Simulation summary

C13H12FNO4 (P-1, no. 2) / r²SCAN+rVV10 / Vzz(N): -4.93 ×10²¹ V/m² / quadrupole asymmetry parameter for nitrogen: 0.58 / magnitude of e²qQ/h at the N site: 2.44 MHz / highest N NQR frequency: 2.18 MHz / Vzz(F): 27.4 ×10²¹ V/m² / quadrupole asymmetry parameter for fluorine: 0.18
Zn5Al2 (P4/mbm) / DFT (r2SCAN) / Vzz(Al): 1.24 ×10²¹ V/m² / quadrupole asymmetry parameter for aluminum: 0.54 / magnitude of e²qQ/h at the Al site: 4.41 MHz / highest Al NQR frequency: 1.26 MHz
CsAtF2 (R-3m, no. 166) / DFT (r2SCAN) / Vzz(F): 14.3 ×10²¹ V/m² / quadrupole asymmetry parameter for fluorine: 0.00
C7H8Cl3N4ORe (P-1, no. 2) / r²SCAN+rVV10 / Vzz(Re): 35.2 ×10²¹ V/m² / quadrupole asymmetry parameter for rhenium: 0.08 / magnitude of e²qQ/h at the Re site: 1653 MHz / highest Re NQR frequency: 495 MHz / Vzz(O): -6.75 ×10²¹ V/m² / quadrupole asymmetry parameter for oxygen: 0.06
Ca3HfPd4 (P4/mmm) / DFT (r2SCAN) / Vzz(Hf): 13.3 ×10²¹ V/m² / quadrupole asymmetry parameter for hafnium: 0.00 / magnitude of e²qQ/h at the Hf site: 1084 MHz / highest Hf NQR frequency: 232 MHz
AgIn12Sn6 (R-3) / DFT (r2SCAN) / Vzz(Ag): -1.72 ×10²¹ V/m² / quadrupole asymmetry parameter for silver: 0.00 / Vzz(Sn): 2.73 ×10²¹ V/m² / quadrupole asymmetry parameter for tin: 0.45
YZr5O12 (P1, no. 1) / DFT (r2SCAN) / Vzz(Y): -8.68 ×10²¹ V/m² / quadrupole asymmetry parameter for yttrium: 0.20
YAuSnTe3 (P21/m) / r²SCAN+rVV10 / Vzz(Y): -1.24 ×10²¹ V/m² / quadrupole asymmetry parameter for yttrium: 0.82 / Vzz(Sn): -6.68 ×10²¹ V/m² / quadrupole asymmetry parameter for tin: 0.68